We ran hybrid DFT (HSE06) on Mn2AuC (11-20) [R-3m] (5.8 Å film) (remark: doubtful) and found that its work function is 3.98 eV.
We ran r²SCAN+rVV10 on a Ba_i (q = 0) center in K2BaThS4 [P2/m] (32-atom cell) (remark: doubtful: the moment doesn't fit the electron count, so bands are partly filled on this k-mesh) and found that its net spin moment of the cell is 1.203 μB and its largest spin moment on one atom is 0.185 μB.
When a Pt_Ni center in Co2Ni2Cu3 [R-3m] (25% Pt) is calculated with PBEsol+DMFT, the largest lasting moment of a d shell in the paramagnet is 1.089 μB and the largest instantaneous moment of a d shell is 1.690 μB.
When Ti3W4 [Fmm2] is calculated with PET-OMat-S (machine-learned potential), the energy of formation is 0.00 eV per atom.